Calculated properties

crystal; symmetry; functional; Pd 4d electron count per atom (filled states); mean energy of the filled palladium 4d states measured from the Fermi level [eV]; Cu 3d electron count per atom (filled states); mean energy of the filled copper 3d states measured from the Fermi level [eV]; In 5s electron count per atom (filled states); mean energy of the filled indium 5s states measured from the Fermi level [eV]
intermetallic Pd5Cu2In; I4/mmm, tetragonal; r²SCAN; 9.4; -2.62; 9.8; -2.17; 1.1; -6.37